Simulation summary

| Compound | Symmetry | Method | r²SCAN+U emission energy Eem of Mn²⁺ [eV] |
|---|---|---|---|
| BiCd2O2(PO4) | Pnma | r2SCAN+U, scaled to measurement | 1.59 |